VASP (PBE+U) run on Cd in Al13Ga23N36 finished: log10(c_p) = -7.29 cm³/s, photoluminescence energy = 2.88 eV
DFT-r2SCAN run on scandium oxide fluoride (space group Fdd2) finished: calculated E_g^dir = 5.33 eV